Calculated properties

Q: What does DFT (PBEsol) give for Ge substituting for Sb (site 2 of 2) in In3PSb2 [P3m1] (12.5% Ge)?
A: The D(E) averaged from about 0.4 eV below to about 0.4 eV above E<sub>F</sub> is 0.144 states/eV per atom.

Q: What does DFT (PBEsol) give for Fe3Al [Fm-3m]?
A: The unit cell dimension a is 5.662 Å, the density ρ is 7.120 g cm⁻³, the mean NN distance is 2.452 Å and the minimum nearest-neighbour distance is 2.452 Å.
When it is measured, a = 5.792 Å (BiF3 type (D03)) and the density is 6.7 g/cm³.

Q: What does DFT (PBEsol) give for Al<sub>4</sub>P<sub>3</sub>As (11-20) [R3m] (9.8 Å slab)?
A: The E<sub>vac</sub> − E<sub>VBM</sub> is 5.6 eV.

Task: estimate the r2SCAN meta-GGA result for an Ag-on-Mg substitution (site 2 of 2) in TiMgGeO<sub>5</sub> [Amm2] (1 out of 6).
Answer: total spin moment per cell 1 μ_B and largest atomic spin magnetic moment 0.454 μ_B